DFT results

DFT-PBEsol run on SrMn2F6 (C2/m) (remark: not the ground state) finished: net magnetic moment = 1.11 μB/atom
PET-OMat-S (machine-learned potential) run on Al3MnSi2Y3(10-10) surface (#189), 11.8 Å film (remark: not the ground state) finished: surface energy = 1.28 J/m2
DFT-HSE06 run on BaO6Sb2 (#162) finished: shear modulus (Hill average) = 44.69 GPa, Young's modulus (Hill average) = 116.3 GPa, elastic constant C11 = 221.6 GPa, elastic constant C12 = 103.5 GPa, elastic constant C13 = 49.23 GPa, elastic constant C33 = 108.6 GPa
DFT-r2SCAN run on BaSrLi2Bi2Te6 (Pm) finished: volume = 34.2 Å³/atom